Computed values

* surface reaction SiHCl$_3$* → SiCl$_3$* + H* on CsCl-type RuSi (110), Ru/Si-terminated, carrying 14.4 Si per nm² beforehand, surface cell area 0.97 nm²: r²SCAN+rVV10//rev-vdW-DF2 (remark: the same calculation in rev-vdW-DF2 missed its lab check on clean surfaces' barriers) E$_{TS}$ − E$_{IS}$, with the adsorbed reactant as initial state 0.94 eV, transition-state energy relative to the gas-phase reactant 0.52 eV
* restructured form of amorphous SiO$_2$ with F, one impact of a neutral 50 eV Ar atom, incident at 30° from the normal, on a line that passes 1.22 Å from F at the top and 0.88 Å from O 3.1 Å below the top, slab at 0 K, depths below the host's highest atom, negative above it: r²SCAN molecular dynamics (remark: one trajectory, not a mean; a learned potential made the glass) projectile's kinetic energy 0.8 fs into the simulation 50.00 eV, projectile's kinetic energy 5 fs into the simulation 49.89 eV, projectile's kinetic energy 9.2 fs into the simulation 48.80 eV, projectile's kinetic energy 13.5 fs into the simulation 43.70 eV, projectile's kinetic energy 18.2 fs into the simulation 37.77 eV, projectile's kinetic energy 23 fs into the simulation 38.62 eV